Calculated properties

monoclinic Ta2ScYN4O2 (Cm, no. 8) was studied in LDA (remark: doubtful: it includes the strain energy of another functional's geometry), where its E_mix (ref. YTaN2O and ScTaN2O, both Ima2) equals 4.734 meV atom⁻¹.